First-principles data

Calculations on Mg3ZnSe3S (space group Amm2) with PBEsol yield a crystal density of 4.308 g/cm³, a mean nearest-neighbour (NN) spacing of 2.487 Å, a lattice parameter along the a axis of 3.855 Å, a b of 10.42 Å, a unit-cell parameter c of 7.820 Å and an average distance between S and its 6 nearest neighbours of 2.721 Å.
Calculations on cubic Zn$_{3}$As$_{2}$P$_{4}$ (space group P-43m) with r2SCAN yield a crystal density of 4.268 g/cm³, a mean nearest-neighbour (NN) spacing of 2.457 Å, a lattice parameter along the a axis of 5.676 Å and an average distance between Zn and its 4 nearest neighbours of 2.458 Å.
With PBEsol, we obtain for Cd8Zn4Se3S5Te4 (space group P1) a crystal density of 5.413 g/cm³, a mean nearest-neighbour (NN) spacing of 2.497 Å, a lattice parameter along the a axis of 8.037 Å, a b of 8.431 Å, a unit-cell parameter c of 10.91 Å and an average distance between Se and its 4 nearest neighbours of 2.568 Å.
Calculations on pyrochlore yttrium zirconate with r2SCAN yield a crystal density of 5.423 g/cm³, a mean nearest-neighbour (NN) spacing of 2.135 Å, a lattice parameter along the a axis of 10.50 Å and an average distance between Y and its 8 nearest neighbours of 2.445 Å.
With PBEsol, we obtain for cubic RbNa (space group Pm-3m) a crystal density of 1.538 g/cm³, a mean nearest-neighbour (NN) spacing of 4.237 Å, an average distance between Rb and its 8 nearest neighbours of 4.237 Å and an average distance between Na and its 8 nearest neighbours of 4.237 Å.
Calculations on rhombohedral MgCdTi$_{2}$O$_{6}$ (space group R3) with PBEsol yield a crystal density of 5.050 g/cm³, a mean nearest-neighbour (NN) spacing of 1.914 Å, a lattice parameter along the a axis of 5.211 Å, a unit-cell parameter c of 13.78 Å, an average distance between Cd and its 6 nearest neighbours of 2.322 Å and an average distance between Mg and its 6 nearest neighbours of 2.107 Å.
Calculations on tetragonal Zr$_{2}$CN (space group P4/mmm) with PBEsol yield a crystal density of 7.050 g/cm³, a mean nearest-neighbour (NN) spacing of 2.304 Å, an average distance between N and its 6 nearest neighbours of 2.307 Å and an average distance between C and its 6 nearest neighbours of 2.307 Å.
With r2SCAN, we obtain for triclinic Zn$_{2}$Sn$_{2}$Sb$_{3}$P (space group P1) a crystal density of 5.462 g/cm³, a mean nearest-neighbour (NN) spacing of 2.525 Å, an average distance between Sb and its 4 nearest neighbours of 2.737 Å and an average distance between P and its 4 nearest neighbours of 2.472 Å.
With PBE, we obtain for ilmenite-type zinc metastannate a crystal density of 6.516 g/cm³, a mean nearest-neighbour (NN) spacing of 2.055 Å, a lattice parameter along the a axis of 5.361 Å, a unit-cell parameter c of 14.26 Å and an average distance between Sn and its 6 nearest neighbours of 2.101 Å. Experimentally, it has a = 5.284, c = 14.091 Å (ilmenite, powder X-ray diffraction).
Calculations on monoclinic Cs$_{2}$TiBrI$_{2}$Cl$_{3}$ (space group Cm) with LDA yield a crystal density of 4.378 g/cm³, a mean nearest-neighbour (NN) spacing of 2.716 Å, a lattice parameter along the a axis of 10.39 Å, a b of 10.46 Å, a unit-cell parameter c of 7.311 Å and an angle between the a and c axes of the conventional cell of 134.0 °.
With PBE, we obtain for cubic B$_{4}$P$_{3}$N (space group P-43m) a crystal density of 3.053 g/cm³, a mean nearest-neighbour (NN) spacing of 1.796 Å, a lattice parameter along the a axis of 4.339 Å, an average distance between N and its 4 nearest neighbours of 1.708 Å and an average distance between P and its 4 nearest neighbours of 1.942 Å.
With PBE, we obtain for trigonal Mg$_{3}$SnSi$_{2}$N$_{6}$ (space group P31m) a crystal density of 3.830 g/cm³, a mean nearest-neighbour (NN) spacing of 1.854 Å, a lattice parameter along the a axis of 5.562 Å, a unit-cell parameter c of 5.370 Å, an average distance between Sn and its 4 nearest neighbours of 2.186 Å and an average distance between Si and its 4 nearest neighbours of 1.818 Å.
Calculations on Ag2CuNiIn8 (space group P422) with PBEsol yield a crystal density of 8.641 g/cm³, a mean nearest-neighbour (NN) spacing of 2.779 Å, a lattice parameter along the a axis of 6.665 Å, a unit-cell parameter c of 5.436 Å, an average distance between Cu and its 10 nearest neighbours of 2.858 Å and an average distance between Ni and its 10 nearest neighbours of 2.791 Å.
With r2SCAN+D3(BJ), we obtain for monoclinic Bi$_{3}$SbS$_{2}$Te$_{3}$Se (space group Cm) a crystal density of 6.947 g/cm³, a mean nearest-neighbour (NN) spacing of 2.869 Å, a lattice parameter along the a axis of 20.03 Å, a b of 4.203 Å, a unit-cell parameter c of 7.286 Å and an angle between the a and c axes of the conventional cell of 96.57 °.
With LDA, we obtain for rhombohedral LuGaAl$_{2}$O$_{6}$ (space group R3) a crystal density of 6.762 g/cm³, a mean nearest-neighbour (NN) spacing of 1.914 Å, a lattice parameter along the a axis of 5.036 Å, a unit-cell parameter c of 13.24 Å, an average distance between Lu and its 6 nearest neighbours of 2.206 Å and an average distance between Ga and its 6 nearest neighbours of 1.984 Å.
With PBE, we obtain for monoclinic Pt$_{6}$NiPdSi$_{8}$ (space group Pm) a crystal density of 10.83 g/cm³, a mean nearest-neighbour (NN) spacing of 2.414 Å, a lattice parameter along the a axis of 5.590 Å, a b of 3.573 Å, a unit-cell parameter c of 11.97 Å and an angle between the a and c axes of the conventional cell of 90.14 °.
Calculations on tetragonal YScAl$_{2}$N$_{4}$ (space group I-4m2) with LDA yield a crystal density of 4.762 g/cm³, a mean nearest-neighbour (NN) spacing of 2.024 Å, a lattice parameter along the a axis of 4.503 Å, a unit-cell parameter c of 8.387 Å, an average distance between Sc and its 6 nearest neighbours of 2.240 Å and an average distance between Al and its 6 nearest neighbours of 2.156 Å.
With PBEsol, we obtain for cubic K$_{2}$TaNbO$_{6}$ (space group Fm-3m) a crystal density of 5.864 g/cm³, a mean nearest-neighbour (NN) spacing of 2.158 Å, a lattice parameter along the a axis of 7.976 Å, an average distance between Nb and its 6 nearest neighbours of 1.993 Å and an average distance between Ta and its 6 nearest neighbours of 1.996 Å.
Calculations on monoclinic Lu$_{4}$Ag$_{2}$LiCuS$_{8}$ (space group Cm) with PBEsol yield a crystal density of 6.319 g/cm³, a mean nearest-neighbour (NN) spacing of 2.424 Å, a lattice parameter along the a axis of 12.64 Å, a b of 7.711 Å, a unit-cell parameter c of 9.204 Å and an angle between the a and c axes of the conventional cell of 133.3 °.
With r2SCAN, we obtain for monoclinic Mg$_{4}$ZnCd$_{2}$O$_{7}$ (space group Cm) a crystal density of 5.602 g/cm³, a mean nearest-neighbour (NN) spacing of 2.093 Å, a lattice parameter along the a axis of 9.887 Å, a b of 4.397 Å, a unit-cell parameter c of 6.872 Å and an angle between the a and c axes of the conventional cell of 97.73 °.
With PBE, we obtain for trigonal Sn$_{2}$Si$_{3}$Ge$_{4}$C (space group P3m1) a crystal density of 4.616 g/cm³, a mean nearest-neighbour (NN) spacing of 2.360 Å, a lattice parameter along the a axis of 3.954 Å, a unit-cell parameter c of 16.58 Å, an average distance between C and its 4 nearest neighbours of 2.229 Å and an average distance between Ge and its 4 nearest neighbours of 2.510 Å.
With PBE, we obtain for trigonal BaSr$_{2}$Ti$_{2}$SnO$_{9}$ (space group P3m1) a crystal density of 5.700 g/cm³, a mean nearest-neighbour (NN) spacing of 2.146 Å, a lattice parameter along the a axis of 5.686 Å, a unit-cell parameter c of 6.981 Å, an average distance between Ti and its 6 nearest neighbours of 1.982 Å and an average distance between Sn and its 6 nearest neighbours of 2.072 Å.
With PBEsol, we obtain for Ag2TlInI4 (space group I422) a crystal density of 6.851 g/cm³, a mean nearest-neighbour (NN) spacing of 3.004 Å, a lattice parameter along the a axis of 8.201 Å, a unit-cell parameter c of 7.515 Å, an average distance between Tl and its 14 nearest neighbours of 3.734 Å and an average distance between In and its 14 nearest neighbours of 3.734 Å.
With PBEsol, we obtain for TiZr3S8 (space group R-3m) a crystal density of 3.683 g/cm³, a mean nearest-neighbour (NN) spacing of 2.480 Å, a lattice parameter along the a axis of 7.262 Å, a unit-cell parameter c of 17.12 Å and an average distance between Zr and its 6 nearest neighbours of 2.543 Å.